Computed values

We ran r2SCAN with HSE06 band edges on the AuPt/a-HfSiO4 interface (remark: a learned potential made the glass; doubtful) and found that its hole barrier height is 3.44 eV.
We ran r2SCAN+rVV10 on the ZrAl3(101)/Mg2V2O7(001) interface and found that its closest atomic contact across the interface is 1.76 Å and its interface dipole is 0.411 eV.
We ran r²SCAN on LiCu3 [#139] (partner: MgO(001), face: (1 0 0)) and found that its r²SCAN work of adhesion Wad with MgO(001) is 0.45 J/m^2, its Wad/W_coh on MgO(001) (r2SCAN) is 0.17 and its interface energy with MgO(001) (r2SCAN) is 1.93 J/m^2.
We ran r2SCAN+rVV10 on the Nb(110)/tetragonal ZrO2(001) interface, coincidence cell 3 (remark: this method failed a lab check: work of separation) and found that its work of separation per unit area is 2.58 J/m^2.